Calculated properties

hexagonal intermetallic Ni₇Sn [P6̄m2]
functional: BLYP
magnetic moment: 0.29 μB per atom

tetragonal intermetallic CrPd₉Au₂ [I4/mmm], I4/mmm chemical order, 67% hetero-pairs
functional: r²SCAN
remark: doubtful
magnetic moment: 0.03 μB per atom

hexagonal PuGe₂ (plutonium germanide) [P6/mmm]
functional: PBEsol+SOC
remark: not the ground state
magnetic moment: 1.63 μB per atom

NaCl-type NpP
functional: GGA-PBEsol
magnetic moment: 1.78 μB per atom